Q: What does rVV10 give for C10H14MgN4O8 (space group P-1) (at p = 2 GPa) (remark: doubtful)?
A: The hole conductivity effective mass (directional harmonic mean) is 6.614 m_e.